Simulation summary

* gaseous VEtCl3⁻, triplet, anion of: trichloro(ethyl)vanadium: ωB97X-D3(BJ) Hirshfeld charge on the V atom 0.24 e, Hirshfeld charge on the ethyl ligand -0.25 e, Hirshfeld charge on each Cl atom -0.33 e, Hirshfeld spin population on the V atom 1.87, Hirshfeld spin population on the ethyl ligand -0.01, Hirshfeld spin population on each Cl atom 0.05
* CH2F2 adsorbed on amorphous HfO2 with 6.7 OH per nm², coverage 0.84 per nm², intact: rev-vdW-DF2//r²SCAN+rVV10 (remark: not checked against measurements; one small patch, and a learned potential made the glass) adsorption energy (negative if bound) -0.48 eV
* clean RuAl(110) slab, W atom (bonded to 6 F, and to Ru of the surface) of intact adsorbed WF6, coverage 1.00 × 10¹⁴ cm⁻²: r²SCAN ΔSCF on r²SCAN+rVV10 geometries (remark: its lab check passed, but had no case like this; partly dissociated, with a bond stretched by over 18%; its calibration, in a metal, may not carry over; at best metastable, as a reacted form is lower; less sure for a transition metal in a compound) core-level W 4f7/2 binding energy (from the Fermi level, calibrated to one measured line) 34.01 eV
* m-ZrO2 (111) slab in vacuum (P21/c, 5 cation layers), εxx = εyy = +1.5%, clean slab: r²SCAN on r²SCAN+rVV10 geometries (remark: not checked against measurements) surface energy (mean of both faces, relative to the equally strained crystal) 1.39 J/m², energy relative to the bulk monoclinic (P21/c) phase without strain 451.4 meV per cation, energy of the equally strained crystal that it was cut from relative to the bulk monoclinic (P21/c) phase without strain 8.6 meV per cation, magnitude of the difference between its faces' vacuum levels 0.00 eV
* WOI4 surface species on an WSi2(112) slab (tetragonal, Si-terminated): detailed balance with unit sticking on rev-vdW-DF2 (remark: this method missed its lab check on binding energies; the surface itself rearranges; some starts fell apart, so it may be short-lived) log10 of the desorption rate constant in s⁻¹ (200 °C) -20.0, log10 of the desorption rate constant in s⁻¹ (300 °C) -13.4, log10 of the desorption rate constant in s⁻¹ (400 °C) -8.7
* wurtzite-type AlN with erbium substituted on 25% of the cation sites, fully relaxed, single Al36Er12N48 SQS: r²SCAN+rVV10 density 5.328 g/cm³, effective polar phonon frequency (perpendicular to c) 582 cm-1, effective polar phonon frequency (along c) 493 cm-1
* p(2×2)-O/Ir(111) (0.25 ML, fcc hollow), surface Ir atom (bonded to O and 9 Ir, and to Zn of the adsorbate; 1.2 Å below the adsorbate-free surface's top heavy atom; one of 3 alike) beside reacted ZnEt2 (split into C2H5Zn (on Ir) and C2H5 (on Ir)), coverage 0.98 × 10¹⁴ cm⁻²: r²SCAN+rVV10 (remark: other products may be lower) bond length Ir-O 2.06 Å, shortest bond length Ir-Ir 2.65 Å, longest bond length Ir-Ir 2.80 Å, bond length Ir-Zn (to the adsorbate) 2.67 Å
* Dy2O3 in Ia-3, interstitial F, with the pure elements as reservoirs: rev-vdW-DF2 with HSE06 band edges (remark: a lower state may be missing; the guest's 4f shell is frozen; not checked against measurements) formation energy with Fermi level in mid gap -3.46 eV, most stable charge with Fermi level in mid gap -1 e
* N on O's site in amorphous Ga-Zn oxide (Ga:Zn = 1:2), at an O site originally bonded to Ga at 1.89 Å, Zn at 1.96 Å, Zn at 2.01 Å, Zn at 2.02 Å: HSE06 (relaxed in HSE06) (remark: a learned potential made the glass; not checked against measurements, and a related check on crystals missed; one site in one model) reaction energy of filling the O vacancy (negative if favourable) (from ½N2, charge 0 when empty and -1 when filled, Fermi level at the conduction band minimum) 0.19 eV, reaction energy of filling the O vacancy (negative if favourable) (from ½N2, charge +2 when empty and -1 when filled, Fermi level at the conduction band minimum) -0.37 eV
* gas-phase ion-pair formation e⁻ + nPrOH → nPr⁺ (rearranged) + OH⁻ + e⁻, parent molecule: 1-propanol: r²SCAN-D4//ωB97X-D3(BJ) (remark: not checked against measurements) thermochemical threshold energy at 0 K 9.32 eV
* Si0.5Ge0.5(100)-(2×1):H with one H per dimer atom, O atom (bonded to 2 O) of intact adsorbed O3, coverage 0.82 × 10¹⁴ cm⁻²: r²SCAN ΔSCF on r²SCAN+rVV10 geometries (remark: not checked against measurements; one random arrangement of the alloy; at best metastable, as a reacted form is lower; a bond of the surface opens; less sure, as electrons probably drifted into a level that the hole pulls down) core-level O 1s binding-energy shift (relative to O bonded to 2 O in gaseous O3) -9.06 eV, final-state (screening) part of the O 1s shift (relative to O bonded to 2 O in gaseous O3) -4.14 eV
* Rh on Cu(100) in pseudomorphic registry: RPBE (remark: the same calculation in r2SCAN+rVV10 missed its lab check on wetting) energy per atom to add monolayer 3 from the unstrained bulk metal 0.04 eV
* gaseous bis(1-dimethylamino-2-methyl-2-propoxo)germanium (Ge(dmamp)2), Ge atom (bonded to 2 O and N), isolated, in vacuum: r²SCAN on r²SCAN+rVV10 geometries Bader charge of Ge (ground state) 1.20 e, Bader charge of Ge (with the core hole, counting its charge) 1.56 e
* amorphous multicomponent oxide with In, Ga and Zn cations in a mole ratio of 2:1:1, O atom (bonded to 1 In, 1 Ga and 1 Zn; 2.75 Å from the defect) at interstitial H (charge +1; as a hydroxyl; nearest metals In at 2.6 Å, Ga at 2.6 Å, In at 2.7 Å, Ga at 2.8 Å and In at 2.8 Å): LAK on r²SCAN geometries (remark: such values missed their lab check; a learned potential made the glass) quadrupole coupling C_Q of ¹⁷O 4.95 MHz
* CH3NH2* decomposition to CH3* and NH2* over the N-terminated (10-11) facet of epsilon-TaN: r²SCAN+rVV10//rev-vdW-DF2 (remark: the same calculation in rev-vdW-DF2 missed its lab check) activation barrier from the adsorbed reactant 1.72 eV, energy of the transition state relative to the gas-phase reactant -0.32 eV
* transfer of one hydrogen atom from CCHCHCHC* to the surface, leaving CCHCHCC*, on O-modified NiAl(110) (Al/Ni-terminated, 8.5 preadsorbed O/nm²), periodic surface cell of 0.94 square nanometres: rev-vdW-DF2 (remark: this method missed its lab check on clean surfaces' barriers; the surface itself rearranges; the layer rearranges into a higher form than its reference, and a lower one may exist) energy of the transition state less that on the clean surface, both relative to the gas 1.08 eV
* quartz (SiO2) in P3221, no. 154, palladium interstitial (Pd_i): DFT-HSE06 (remark: a lower state may be missing; less sure for a partly filled d or f shell; the host's gap may be too narrow; this method missed its lab check) transition level above valence band (+2/+1) 1.00 eV, transition level below conduction band (+2/+1) 6.82 eV, transition level above valence band (+1/0) 4.34 eV, transition level below conduction band (+1/0) 3.48 eV
* Ag at the Σ5 (001) twist grain boundary in fcc Rh, one solute atom per 0.72 nm²: DFT-r2SCAN (remark: this method missed its lab check) segregation energy from a substitutional site in bulk Rh (negative if bound) (most stable site) -0.71 eV
* wurtzite AlN with La on 33.3% of the cation sites, (0001) film at 0% biaxial strain, one quasi-random Al32La16N48 cell: DFT (LDA) (remark: the same calculation in r2SCAN+rVV10 missed its lab check) electromechanical coupling kt² 4.6 %
* unsupported (112) nanosheet comprising 8 cationic layers of t-Hf0.5Zr0.5O2 (P42/nmc), clean film at a biaxial strain of +1.5%, Hf planes alternating with Zr planes, indexed to a 3.6 × 3.6 × 5.2 Å bulk cell: r²SCAN+rVV10 (remark: not checked against measurements; it may have no barrier to the lower form; only metastable) effective coordination number in cation layer 1 (counted from the surface, mean of both faces) 4.7, effective coordination number in cation layer 2 (counted from the surface, mean of both faces) 5.9, effective coordination number in cation layer 3 (counted from the surface, mean of both faces) 6.9, effective coordination number in cation layer 4 (counted from the surface, mean of both faces) 6.2
* Si-terminated hexagonal MoSi2(10-11) with adsorbed SiH2Br2: optB88-vdW//rev-vdW-DF2 (remark: the same calculation in rev-vdW-DF2 missed its lab check) adsorption energy (negative if bound) -0.58 eV, formation energy (against HBr(g), SiH4(g) and H2(g)) -2.15 eV
* clean copper (111) surface, reaction RuO4 → RuO4* (between the inhibitors) at a full inhibitor layer of butanoic acid (bound by nPrCOOH → C4H7O2* + ½ H2; 6.1 per nm²), 1.48 nm² periodic slab model: r²SCAN+rVV10 (remark: not checked against measurements; the inhibitors move aside, over an unknown barrier) reaction energy (from the separated reactants to the adsorbed products) -2.20 eV
* amorphous In-Ga-Zn oxide (In:Ga:Zn = 4:2:3), O atom (bonded to 2 Ga and 1 Zn at 1.88 to 2.06 Å), defect-free, quenched sample 6: r²SCAN with semicore states (remark: such values missed their lab check; a learned potential made the glass) quadrupole coupling C_Q of ¹⁷O 3.34 MHz
* bare Ru(0001), reaction Ru(tmm)(CO)3 → C7H5O3Ru* + H* (by C-H scission; Ru(tmm)(CO)3 = tricarbonyl(trimethylenemethane)ruthenium) at a full inhibitor layer of C6H6 (bound by C6H6 → C6H6*; 2.5 per nm²), 1.57 nm² cell: rev-vdW-DF2//r²SCAN+rVV10 (remark: not checked against measurements; an inhibitor lifts off the surface, over an unknown barrier; includes a rearrangement of the surface; the inhibitors move aside, over an unknown barrier; the top may be a constrained point on the way into the layer) transition-state energy (relative to the separated reactants) 0.73 eV, shift of the transition-state energy by the inhibitor (inhibited less uninhibited surface, each at its best site) 3.76 eV